Calculated properties

Zr3Pd5 (space group P4/mmm, #123), Zr_Pd^{0} (site 2 of 3), 32-atom host supercell
functional: HSE
density of states within about 0.4 eV of the Fermi level: 0.511 states/eV per atom

LaRhPdSbAs (space group P4/nmm, #129), C_i^{0}, 30-atom host supercell
functional: GGA-PBEsol
density of states within about 0.4 eV of the Fermi level: 0.446 states/eV per atom